Calculated properties

Compound  Space group  Case  Functional  Remark  Result
V2Au3  I4/mmm  -  GGA-PBEsol  -  near-Fermi-level density of states (DOS, window half-width ≈ 0.2 eV) 1.013 states/eV per atom
C15b MgLaNi4  -  biaxial ε_∥ = +3%, (001) plane  LDA  -  near-Fermi-level density of states (DOS, window half-width ≈ 0.2 eV) 0.998 states/eV per atom
Hf4AuGeC2  No. 187  -  MVS  -  near-Fermi-level density of states (DOS, window half-width ≈ 0.2 eV) 0.417 states/eV per atom
AgZn5  Cmmm  -0.75% uniaxial strain along [010]  HSE06  -  near-Fermi-level density of states (DOS, window half-width ≈ 0.2 eV) 0.275 states/eV per atom; E(ε) − E(0) 0.111 meV/atom; uniaxial normal stress (compression negative) -0.386 GPa
copper indium selenide  No. 166  +3% biaxial strain parallel to (0001), zero out-of-plane strain  mBEEF  -  near-Fermi-level density of states (DOS, window half-width ≈ 0.2 eV) 0.485 states/eV per atom; mean carrier speed at the Fermi energy 4.001 10⁵ m/s
Zr2S  No. 194  under an applied pressure of 10 GPa  rev-vdW-DF2  -  near-Fermi-level density of states (DOS, window half-width ≈ 0.2 eV) 0.436 states/eV per atom
CaCoAuSi2  No. 119  -  LDA  -  near-Fermi-level density of states (DOS, window half-width ≈ 0.2 eV) 0.713 states/eV per atom; spin polarization near the Fermi level -15.68 %; largest local magnetic moment (spin contribution) 0.629 μ_B
TiTaMo4  Cmmm  -  r²SCAN  -  near-Fermi-level density of states (DOS, window half-width ≈ 0.2 eV) 0.557 states/eV per atom
Au5Pd2Zn  No. 139  -  LDA  -  near-Fermi-level density of states (DOS, window half-width ≈ 0.2 eV) 0.381 states/eV per atom
CuAu5In2  No. 25  +2% biaxial strain parallel to (010), zero out-of-plane strain  r²SCAN  doubtful: the k-mesh, or the interpolation on it, may be too coarse  near-Fermi-level density of states (DOS, window half-width ≈ 0.2 eV) 0.310 states/eV per atom
Ba2PtHgN  No. 123  -  HSE06  -  near-Fermi-level density of states (DOS, window half-width ≈ 0.2 eV) 0.566 states/eV per atom; polycrystalline shear modulus in the Voigt-Reuss-Hill approximation 24.27 GPa; VRH Young's modulus 63.73 GPa; elastic stiffness c11 80.17 GPa; elastic stiffness c12 23.20 GPa; elastic stiffness c13 34.41 GPa
Mo3NbW2Ag2  No. 25  under an applied pressure of 3 GPa  optB88-vdW  -  near-Fermi-level density of states (DOS, window half-width ≈ 0.2 eV) 0.973 states/eV per atom
Ni2Se  No. 63  +2% axial strain along [001] at fixed cross-section  rVV10  -  near-Fermi-level density of states (DOS, window half-width ≈ 0.2 eV) 1.227 states/eV per atom; E(ε) − E(0) 2.092 meV/atom; uniaxial normal stress (compression negative) 2.020 GPa
palladium(II) hexafluoropalladate(IV)  No. 167  +3.6% biaxial strain parallel to (10-10), zero out-of-plane strain  r²SCAN  -  near-Fermi-level density of states (DOS, window half-width ≈ 0.2 eV) 0.528 states/eV per atom; E(ε) − E(0) 7.990 meV/atom; average in-plane stress (σ_xx + σ_yy)/2 (tensile > 0) 3.405 GPa
Au2AgCu2In  No. 187  -  LDA  -  near-Fermi-level density of states (DOS, window half-width ≈ 0.2 eV) 0.301 states/eV per atom
Au4AgGa  No. 65  -  optB88-vdW  -  near-Fermi-level density of states (DOS, window half-width ≈ 0.2 eV) 0.282 states/eV per atom